Simulation summary

1. ZnSe (F4̄3m), Zn vacancy at the Se-core 30° Shockley partial, Burgers vector 1/6⟨112⟩ on the (111) glide plane, line ∥ ⟨110⟩, lowest core energy found, defect spacing 16.0 Å along the line: HSE06 on r2SCAN geometries (remark: the same calculation in r2SCAN missed its lab check in Si; the core shifts or is rebuilt, so it depends on the defects' spacing) defect–dislocation interaction energy, attraction counted as positive, Fermi energy 1.03 eV above the valence band edge 1.21 eV, defect–dislocation interaction energy, attraction counted as positive, Fermi energy 2.31 eV above the valence band edge -0.43 eV
2. gaseous InMe(CF3), name: methyl(trifluoromethyl)indium: binary-encounter-Bethe (BEB) theory on Hartree-Fock orbitals with an ωB97M-V threshold (remark: this method missed its lab check) total electron ionization (EI) cross-section maximum 10.9 Å²
3. free-standing (001) slab of tetragonal (P42/nmc) Hf₀.₅Zr₀.₅O₂ with 6 cation layers, indexed using lattice parameters 3.6, 3.6 and 5.2 Å, alternating planes of hafnium and zirconium, uptake of 1 HF per 26 Å² cell on each face: PBEsol on r2SCAN+rVV10 geometries (remark: not checked against measurements; the film left that phase as it relaxed, and what it became depends on the search) slab energy in excess of the bulk crystal and free HF at 0 K, divided by the total area of both surfaces -0.172 J/m^2, energy with respect to the bulk monoclinic (P21/c) phase and isolated HF at 0 K 60.7 meV per cation
4. nitrogen on the oxygen site with added fluorine near the interface of a-SiO₂ on a-InGaZnO₄, d_int = 3.0 Å (in a-InGaZnO₄, from interface #1): hybrid DFT (HSE06) (remark: one site in one model; its depth differs with its charge) net spin moment of the cell at charge +1 1 μB, highest Hirshfeld atomic spin density, on N, q = +1 0.71 μB
5. H₂O₂* → OOH* + H* on Mo(110) already carrying 4.5 × 10¹⁴ N(CH₃)₂/cm², lateral cell area: 1.12 nm²: harmonic transition-state theory on optB88-vdW//rev-vdW-DF2 (remark: the same calculation in rev-vdW-DF2 missed its lab check on clean surfaces' barriers; the path may rise further; only an estimate, as no saddle converged; further bonds break past the saddle) lg(k_fwd/s⁻¹) at 200 °C 11.5, lg(k_fwd/s⁻¹) at 300 °C 11.6, lg(k_fwd/s⁻¹) at 400 °C 11.7, log10 of the reverse reaction rate per site in s⁻¹ at unit coverages and 300 °C 9.7, log10 γ (reaction probability per gas-phase collision with the surface, no blocking by the layer, 300 °C) -0.7
6. Ir(111), with a quarter layer of O in fcc hollows (2×2), Si atom (bonded to 4 Br, and to O and Ir of the surface) of intact adsorbed SiBr4, coverage 0.98 per nm²: r2SCAN on r2SCAN+rVV10 geometries (remark: at best metastable, as a reacted form is lower) net Bader charge of the silicon atom in the ground state 2.32 e, Bader charge on Si in the core-hole state, including the charge of the hole 1.38 e, extra electrons in the adsorbate's Bader volumes with the core hole relative to the ground state (overestimate of charge transfer) 1.19
7. wet-etch step in which aqueous OH⁻ breaks the Si-Ge bond of the SiGe cluster model SiH₂(GeH₃)-GeH₃, etchant at 1 mol/L, no additional explicit waters, associative path: ωB97M-V/C-PCM//B3LYP-D4 (remark: this method missed its lab check; with so few waters the barrier may be far off; ωB97M-V's barriers for Ge and SiGe are far above those from measured etch rates) largest free energy barrier at 25 °C measured from the reactants or any preceding minimum 28.0 kJ mol⁻¹, log10 of the pseudo-first-order Eyring rate constant per bond in s⁻¹ at 25 °C and 1 mol/L etchant 7.9
8. dimerized Si(100) (2×1) with a single F chemisorbed on every dimer atom, one impact of a neutral 25 eV Kr atom, incident along the surface normal, on a trajectory passing 1.31 Å from the Si atom 2.5 Å below the top and 0.63 Å from the Si atom 3.9 Å below the top, substrate at 0 K: r2SCAN molecular dynamics (remark: one trajectory, not a mean) maximum depth d_max of Kr below the topmost host atom (negative above it) 3.93 angstrom, minimum projectile–F separation during the impact 2.27 angstrom, minimum projectile–Si separation during the impact 2.02 angstrom, maximum Si recoil energy in the slab 2.43 eV, maximum F recoil energy in the slab 0.84 eV
9. diamond-structure Si (Fd-3m) in which O replaces 0.781% of the atoms (N_O = 3.9×10²⁰ cm⁻³), periodic array of neutral dopants, at the undoped r2SCAN lattice, site symmetry mm2: DFT (r2SCAN) mean Δa/a0 (free cell) -0.146 %, linear lattice strain per unit dopant concentration -3.77 Å3
10. Ga atom dissolved interstitially in amorphous Ir₄₅Ta₅₅, inserted into the largest voids, then relaxed, average over sites: DFT (r2SCAN) (remark: not checked against measurements; a learned potential made the glass) E_sol vs. bulk Ga -0.23 eV, insertion energy at the transition state of the easiest hop, with respect to bulk Ga 1.20 eV
11. hydroxylated TiO₂ (anatase) (001), 4.7 terminal OH/nm^2, reaction O-H* + O-Ti(NEt2)3* → (O)2Ti(NEt2)2* + HNEt2 (later ligand exchange; following O-H* + Ti(NEt2)4 → O-Ti(NEt2)3* + HNEt2; the grafted Ti is bonded to one O of the surface), lateral cell area of 1.28 nm²: RPBE//r2SCAN+rVV10 (remark: not checked against measurements) best-site reaction energy, products separated -1.13 eV
12. bare Cu(111) surface, surface Cu atom (bonded to 9 Cu, and to Ni of the adsorbate; level with the adsorbate-free surface's top heavy atom; one of 3 alike) beside the adsorbed product of the step Ni(CO)4 → Ni(CO)3* + CO*, θ = 1.14 nm⁻²: r2SCAN+rVV10 (remark: the product may have lower forms) smallest bonded Cu–Cu distance 2.50 angstrom, largest bond length d(Cu–Cu) 2.58 angstrom, Cu(surface)-Ni(adsorbate) bond distance 2.48 angstrom
13. MgO, lithium–lithium defect pair (LiMg–LiMg), charge 0, spin 1, about D2h symmetry, nucleus: Mg with 6 O at 2.07 to 2.12 Å, 2.12 Å from the atom with the most spin, mean of 4 alike: DD-PBE0 on HSE06 geometries (remark: HSE06, which gave the structure, may spread the hole too far; the isotropic part lacks core polarization) isotropic hyperfine constant a(²⁵Mg) 1.15 MHz, b(²⁵Mg) = (A∥ − a)/2 -0.12 MHz
14. perovskite CaTiO3 with 4 Bi for Ca and 4 Sc for Ti in 8 formula units, one quasi-random cell, stress-free, space group Cc: r2SCAN+rVV10 (remark: not checked against measurements) proportion of the valence band edge derived from oxygen states 0.72, proportion of the valence band edge derived from bismuth states 0.26, Ti contribution to the conduction band minimum 0.86, O contribution to the conduction band minimum 0.09
15. amorphous oxide with a metal composition of In:Ga:Zn = 3:2:1, In atom (neighbours O at 2.08, 2.12, 2.13, 2.33 and 2.38 Å; H at 1.93 Å; nearest metal In at 3.12 Å; 1.93 Å from the defect) at an O vacancy holding one H (charge +1; as H on metal; the missing O was bonded to 3 In and 1 Ga; nearest metals In at 2.1 Å, In at 2.3 Å, In at 2.3 Å, Ga at 2.4 Å and Ga at 3.7 Å): LAK on r2SCAN geometries (remark: such values missed their lab check, which had only other elements; a learned potential made the glass) C_Q (e²qQ/h) of ¹¹⁵In 335 MHz, EFG tensor asymmetry 0.36
16. monoclinic Ga₂O₃, interstitial silicon (Siᵢ), N_defect = 1e20 cm^-3, charge state +4, free-carrier scattering omitted: HSE06 (partly with r2SCAN force constants) + T-matrix and Boltzmann transport (remark: the same calculation in r2SCAN missed its lab check on dopants that give free carriers; the defect's scattering is probably a little low; rough, as a distortion around the defect is nearly unstable) mean phonon-defect scattering rate at 1.5 THz (force-constant perturbation only) 120 ns⁻¹, mean phonon-defect scattering rate at 2 THz (force-constant perturbation only) 230 ns⁻¹, mean phonon-defect scattering rate at 3 THz (force-constant perturbation only) 310 ns⁻¹, mean phonon-defect scattering rate at 4 THz (force-constant perturbation only) 240 ns⁻¹, mean phonon-defect scattering rate at 6 THz (force-constant perturbation only) 230 ns⁻¹
17. monoclinic ZrO2 (P21/c), Au on Zr's site, net spin 1 μB at charge -4 and 0 μB at charge -5: hybrid DFT (HSE06) (remark: it has rearranged away from the named sites; one charge is never the lowest (negative U); an unsure charge correction; the host also self-traps holes; such energies were too low in their lab check) vertical emission energy for radiative hole capture at charge state -5 2.88 eV
18. HfSiO₄ (I4₁/amd), titanium–lanthanum defect pair (TiHf–LaHf), charge +1, spin 1, about C1 symmetry, nucleus: Hf with 8 O at 2.04 to 2.29 Å, 8.56 Å from the atom with the most spin: PBEsol on HSE06 geometries spin-up minus spin-down electron count in the atom's Voronoi cell -0.008 electrons
19. cassiterite (SnO₂), substitutional mercury impurity at the tin site (HgSn), total magnetic moment 2 μB for q = 0 and 1 μB for q = -1: HISS (remark: such values missed their lab check) lattice relaxation energy in charge state 0, starting from the relaxed structure of charge state -1 0.84 eV, mean number of phonons emitted (Huang–Rhys factor) on relaxing in charge state 0 from the charge -1 geometry 16, ħω_eff, charge state q = 0, along the 0/-1 configuration coordinate 43 meV, lattice relaxation energy in charge state -1, starting from the relaxed structure of charge state 0 0.89 eV, mean number of phonons emitted (Huang–Rhys factor) on relaxing in charge state -1 from the charge 0 geometry 18, ħω_eff, charge state q = -1, along the 0/-1 configuration coordinate 43 meV
20. a Ga vacancy near the interface of SiO2 on the polar faces of Al0.25Ga0.75N, 3.9 Å into the Al0.25Ga0.75N from interface 2, the N face, (000-1), of Al0.25Ga0.75N against SiO2, at a site bonded to 4 N: hybrid DFT (HSE06) (remark: one site in one model; not converged with the cell's size; an unsure charge correction; this method missed its lab check) trap energy ET − EV for the -2/-3 transition, with respect to the a-SiO₂ valence band 3.14 eV, Ec − E(-2/-3), amorphous SiO₂ 4.34 eV
21. a-GaZnO (Ga:Zn = 2:1), hydroxyl's O at an O vacancy holding two H (charge +2): HSE06 on r2SCAN geometries (remark: such values missed their lab check; a learned potential made the glass; some sites include a lasting rearrangement of the glass) ¹⁷O NMR quadrupolar coupling magnitude abs(C_Q), averaged over 8 sites 6.14 MHz, lowest absolute value of C_Q(¹⁷O) across 8 sites 4.66 MHz, ¹⁷O NMR quadrupolar coupling magnitude abs(C_Q), highest of 8 sites 7.94 MHz, SD (1σ) of abs(C_Q) for ¹⁷O over 8 sites 1.09 MHz
22. gaseous CoCp(C4H6)⁻, doublet, rearranged, anion of: (butadiene)(cyclopentadienyl)cobalt: B2GP-PLYP-D3(BJ)//ωB97X-D3(BJ) (remark: a ground state's spin is unsure; spin-contaminated) E_elec(S = 3/2) − E_elec(S = 1/2) 0.64 eV
23. As dangling bond (backed by two Ga and one As) with Se in place of the As near the interface of Al2O3 on As-terminated GaAs(001), 1.2 Å deep in GaAs, measured from interface 2, its As-terminated (001) bottom face adjoining Al₂O₃: hybrid DFT (HSE06) (remark: one site in one model; this method missed its lab check) defect transition level (0/-1) above EV of GaAs 1.02 eV, defect transition level (-1/-2) above EV of GaAs 1.03 eV
24. amorphous In-Ga-Zn oxide (In:Ga:Zn = 5:1:6), O atom (bonded to 1 In and 3 Zn; 3.65 Å from the defect) at an O vacancy holding one H (charge +1; as H on metal; the missing O was bonded to 2 In and 1 Ga; nearest metals Ga at 1.8 Å, In at 2.5 Å, In at 2.5 Å, Zn at 3.2 Å and In at 3.6 Å): HSE06 on r2SCAN geometries (remark: such values missed their lab check; a learned potential made the glass) NQCC C_Q for ¹⁷O 3.20 MHz
25. cubic Sc₂O₃ (Ia3̄), zirconium–zirconium defect pair (ZrSc–ZrSc), charge 0, on the Sc site with 6 O at 2.08 to 2.16 Å, atom: O with 2 Sc at 2.05 to 2.16 Å and 2 Zr at 2.09 to 2.11 Å, 2.1 Å from the defect: HSE06 ΔSCF on r2SCAN geometries (remark: such values missed their lab check) O 1s core-level shift relative to the perfect crystal 0.41 eV
26. perovskite SrTiO₃:Bi,Sc (1 Bi_Sr + 1 Sc_Ti per 8 f.u.), one quasi-random cell, stress-free, space group R3, pseudocubic axes a ≤ b ≤ c: PBEsol on r2SCAN+rVV10 geometries (remark: not checked against measurements) average a-axis dynamical effective charge of oxygen -2.98 e, average Born dynamical charge of O along b -2.98 e, mean Z*cc(O) -2.98 e
27. rearranged NH₂/NH-functionalized a-Si₃N₄ surface, one impact of a neutral 25 eV Cl atom, incidence ⊥ surface, N 1.12 Å off the incident axis at depth 4.2 Å, Si 0.41 Å off it at depth 5.2 Å, slab T = 0 K, depth from the top host atom (+ below, − above): r2SCAN molecular dynamics (remark: one trajectory, not a mean; a learned potential made the glass) change in potential energy ΔU at t = 0.8 fs -0.55 eV, change in potential energy ΔU at t = 6.1 fs -0.66 eV, change in potential energy ΔU at t = 11.4 fs -0.66 eV, change in potential energy ΔU at t = 16.8 fs -0.50 eV, change in potential energy ΔU at t = 22.1 fs -0.43 eV, change in potential energy ΔU at t = 27.5 fs -0.14 eV
28. m-HfO₂, aluminum–aluminum defect pair (AlHf–AlHf), total magnetic moment 1 μB for q = +1 and 0 μB for q = 0: hybrid DFT (HSE06) (remark: the same atoms are lower as another defect; such values missed their lab check) ħω_eff, charge state q = +1, along the +1/0 configuration coordinate 29 meV, lattice relaxation energy in charge state 0, starting from the relaxed structure of charge state +1 1.49 eV, mean number of phonons emitted (Huang–Rhys factor) on relaxing in charge state 0 from the charge +1 geometry 45, ħω_eff, charge state q = 0, along the +1/0 configuration coordinate 29 meV, FWHM at 0 K of the luminescence from electron capture by a centre of charge +1 0.57 eV
29. Mg adatom at a close-packed Al(100) step: transition-state theory on r2SCAN+rVV10 (remark: this method missed its lab check on barriers; the prefactor is assumed, and may be tenfold off) exchange rate per path for step descent at 25 °C 6400 s⁻¹, exchange rate per path for step descent at 100 °C 420000 s⁻¹, exchange rate per path for step descent at 250 °C 5e+07 s⁻¹, exchange rate per path for step descent at 400 °C 7.1e+08 s⁻¹
30. α-Al2O3 (R-3c), Ca on Al's site next to N on O's site, charge -1, spin 1/2, about C1 symmetry, nucleus: O with 4 Al at 1.85 to 1.99 Å, 2.59 Å from the atom with the most spin: hybrid DFT (HSE06) p-orbital spin population in the atom's PAW sphere 0.032 electrons
31. clean TiN(100), one impact of a neutral 5 eV F atom, incident along the normal, aimed at a point 0.1 Å from the highest Ti atom, on a line that passes 0.10 Å from Ti 0.2 Å below the top and 0.10 Å from N 2.2 Å below the top, slab at 0 K, at the moment of the greatest force on the projectile: r2SCAN molecular dynamics (remark: the total energy wasn't well conserved; one trajectory, not a mean) kinetic energy of the projectile 0.39 eV
32. ZnO, aluminum–silver defect pair (AlZn–AgZn), charge 0, C1 symmetry, local vibrational mode: the 6th highest of 8, in a phonon gap: DFT (r2SCAN) mode kinetic energy fraction on the defect Al 0.27, fraction of the mode's kinetic energy on an O atom 1.79 Å from the defect's Al (larger fraction of 2 such atoms) 0.11, fraction of the mode's kinetic energy on one O atom 1.75 Å from the defect Al atom 0.09, proportion of the vibrational mode's kinetic energy carried by an O neighbour 1.79 Å away from the Al of the defect (lesser share of 2 such neighbours) 0.07, fraction of the mode's kinetic energy on one O atom 1.80 Å from the defect Al atom 0.06, fractional contribution to the mode kinetic energy from a Zn atom in the neighbourhood of the defect 0.06